Simulation summary

We ran DFT-r2SCAN on AlAuNb2 (P4/mmm) and found that its dNN(Au–Al) is 2.76 Å and its closest Nb–Nb contact distance is 2.76 Å.